monoclinic Y6C2PSe3 (C2/m, monoclinic), (001) surface, terminated by a half-occupied layer of P over Y by r2SCAN -> surface energy 1.46 J/m²
cubic Laves phase Mg2Gd, (100) surface, terminated by a half-occupied layer of Mg over Gd by r2SCAN -> surface energy 1.01 J/m²
orthorhombic SiSeS (Ima2, orthorhombic), (010) surface, terminated by Se over S by r2SCAN+rVV10 -> surface energy 0.11 J/m²
SrBiO3 (P21/c), (10-1) surface, ending in O over O and O by r2SCAN -> surface energy 0.75 J/m²
orthorhombic intermetallic BaSr2Ga4 (Immm, orthorhombic), (001) surface, terminated by Sr over Ga by r2SCAN -> surface energy 0.43 J/m²
tetragonal Ru2K4OCl10 (I4/mmm, tetragonal), (001) surface, terminated by a half-occupied layer of K over Cl by r2SCAN+rVV10 -> surface energy 0.30 J/m²
cubic intermetallic Mn2Al3 (P4_132, cubic), (111) surface, terminated by a half-occupied layer of Al over 3 Al and 3 Mn by r2SCAN -> surface energy 1.50 J/m²
orthorhombic Y2B3C2 (Cmmm, orthorhombic), (001) surface, terminated by a half-occupied layer of Y over B3C2 by r2SCAN -> surface energy 2.09 J/m²
FeB-type CuEu, (001) surface, terminated by Eu over Cu by r2SCAN -> surface energy 0.81 J/m²
trigonal SrIr2P2 (strontium iridium phosphide) (P3_221, trigonal), (0001) surface, terminated by a half-occupied layer of Ir over P by r2SCAN -> surface energy 1.45 J/m²
Ir2B3 (P63/mmc), (10-11) surface, ending in B over B and IrB by r2SCAN -> surface energy 1.89 J/m²
rhombohedral intermetallic Hf2PtAl3 (R-3m, rhombohedral), (01-12) surface, terminated by a half-occupied layer of Al over Hf by r2SCAN -> surface energy 2.12 J/m²
monoclinic Ca2ScRuO6 (calcium scandium ruthenium oxide) (P2_1/c, monoclinic), (010) surface, terminated by O over O and Ca by r2SCAN -> surface energy 1.47 J/m²
B32 InNa, (110) surface, terminated by InNa over InNa by r2SCAN -> surface energy 0.45 J/m²
hexagonal RbNiBr3 (rubidium nickel bromide) (P6_3/mmc, hexagonal), (21-30) surface, terminated by a half-occupied layer of Ni over 2 Br by r2SCAN+U+rVV10 -> surface energy 0.39 J/m²
epsilon-Bi2O3 (Pccn), (010) surface, ending in O over Bi by r2SCAN -> surface energy 0.49 J/m²
monoclinic LiAsO3 (C2/c, monoclinic), (110) surface, terminated by O over Li by r2SCAN -> surface energy 0.48 J/m²
cubic Laves phase Ir2Zr, (311) surface, terminated by a half-occupied layer of Ir over Zr by r2SCAN -> surface energy 2.21 J/m²
Ag2CuSbS4 (I-42m), (110) surface, ending in half a plane of Ag2S2 over CuSbS2 by r2SCAN -> surface energy 0.33 J/m²
hexagonal Sc2ZrO (scandium zirconium oxide) (P6_3/mmc, hexagonal), (10-11) surface, terminated by a half-occupied layer of O over Zr by r2SCAN -> surface energy 1.41 J/m²
tetragonal intermetallic CaZn2Al2 (I4/mmm, tetragonal), (112) surface, terminated by Zn over CaAl2 by r2SCAN -> surface energy 1.02 J/m²
YCo3P2 (Pmmn), (001) surface, ending in Y over 2 Co by r2SCAN -> surface energy 1.78 J/m²
orthorhombic intermetallic YbNi (Pnma, orthorhombic), (210) surface, terminated by Ni over Yb by r2SCAN -> surface energy 1.14 J/m²
LaCr2Si2C (P4/mmm), (101) surface, ending in half a plane of CrC over Si by r2SCAN -> surface energy 1.53 J/m²
monoclinic AuSnAs (gold tin arsenide) (C2, monoclinic), (001) surface, terminated by Sn over Au by r2SCAN+rVV10 -> surface energy 1.13 J/m²
triclinic Sr2Sc2B4O11 (P-1, triclinic), (102) surface, terminated by O over O and 2 O by r2SCAN -> surface energy 0.66 J/m²
orthorhombic intermetallic ScMgPt2Ga4 (Amm2, orthorhombic), (100) surface, terminated by a half-occupied layer of MgPt over Ga by r2SCAN -> surface energy 1.46 J/m²
rhombohedral ordered ZnTe0.2Se0.8 (R3m, rhombohedral), (11-20) surface, terminated by Zn5TeSe4 over Zn5TeSe4 by r2SCAN -> surface energy 0.36 J/m²
B19 Mg0.5Cd0.5, (101) surface, terminated by Mg over Cd by r2SCAN -> surface energy 0.78 J/m²
tetragonal MgTi2O4 (magnesium titanium oxide) (I4_1/a, tetragonal), (110) surface, terminated by a half-occupied layer of Mg over O by r2SCAN+U -> surface energy 1.41 J/m²
tetragonal NpCl4 (neptunium chloride) (I4_1/amd, tetragonal), (101) surface, terminated by Cl over Cl and 2 Cl by r2SCAN+rVV10 -> surface energy 0.17 J/m²
α-ThSi2-type LaSi2 (I41/amd), (101) surface, ending in La over Si by r2SCAN -> surface energy 0.98 J/m²